Calculated properties

Calculations on Si2As2O in Cmc2_1 with DFT (PBEsol) yield a lattice constant a of 10.39 Å, a b of 6.306 Å, a unit cell dimension c of 6.016 Å, a density of 3.741 g cm⁻³, a nearest-neighbor distance averaged over all atoms of 1.943 Å and a shortest interatomic distance of 1.673 Å. With DFT (PBEsol), we obtain for InPbTe2 in P4/mmm a lattice constant a of 4.456 Å, a unit cell dimension c of 6.306 Å, a density of 7.655 g cm⁻³, a nearest-neighbor distance averaged over all atoms of 3.151 Å and a shortest interatomic distance of 3.151 Å. With DFT (LDA), we obtain for YScAlN3 in P3m1 a lattice constant a of 3.155 Å, a unit cell dimension c of 7.644 Å, a density of 5.113 g cm⁻³, a nearest-neighbor distance averaged over all atoms of 2.192 Å and a shortest interatomic distance of 2.124 Å. With DFT (PBEsol), we obtain for YAl2N3 in Cmc2_1 a lattice constant a of 10.12 Å, a b of 5.745 Å, a unit cell dimension c of 5.104 Å, a density of 4.139 g cm⁻³, a nearest-neighbor distance averaged over all atoms of 1.947 Å and an Al–neighbour distance averaged over the 4 closest atoms of 1.896 Å. Calculations on oxygen incorporated on the nitrogen sublattice in wurtzite InN in P6_3mc (1 in 18) with DFT (PBE) yield a lattice constant a of 3.589 Å, a unit cell dimension c of 5.807 Å, an average of the 4 shortest interatomic distances from the doping site of 2.262 Å and an atomic volume change ΔΩ/Ω_0 of 0.628 %. Calculations on antimony incorporated on the tin sublattice in SnGe9Si2 in P3m1 (1 in 4) with DFT (PBEsol) yield a lattice constant a of 4.023 Å, a unit cell dimension c of 19.97 Å, an average of the 4 shortest interatomic distances from the doping site of 2.633 Å and an atomic volume change ΔΩ/Ω_0 of 0.250 %. Calculations on silicon incorporated on the aluminum sublattice (site 2 of 3) in Na7Al3O8 in P-1 (1 in 6) with DFT (r2SCAN) yield a lattice constant a of 5.840 Å, a b of 7.940 Å, a unit cell dimension c of 11.37 Å, an average of the 4 shortest interatomic distances from the doping site of 1.651 Å and an atomic volume change ΔΩ/Ω_0 of 1.447 %. With DFT (PBE), we obtain for a (0001) thin film of Cu (about 15 Å thick) a lattice constant a of 2.578 Å, a nearest-neighbor distance averaged over all atoms of 2.554 Å and a thickness between the outermost atoms of 12.49 Å.